Calculated properties

At the r2SCAN level, the yttrium–niobium complex (Y$_{Zr}$–Nb$_{Zr}$) in monoclinic zirconia (space group P2$_{1}$/c) (lowest-energy configuration for each charge state) (remark: not checked against measurements) shows a relaxation volume (charge state -1, electron reservoir at the VBM) of 4.8 Å³ and a relaxation volume (charge state -1, electron reservoir at the CBM) of 4.7 Å³.
According to r2SCAN, the Mn-O pair (Mn on Co's site and interstitial O) in cobalt (space group Fm$\bar{3}$m) (N = 108 sites, r = 3.09 Å, 3 common host neighbours, CN(O) = 6 Co, moments aligned parallel) has a change in total relaxation volume on association of the two defects of 0.1 Å³, a greatest distance moved by a host atom of 0.17 Å, a Mn Bader charge of 0.49 e, a shortest manganese-cobalt distance of 2.49 Å, a distance of the manganese atom from its nominal lattice position of 0.06 Å and an O Bader charge of -1.16 e.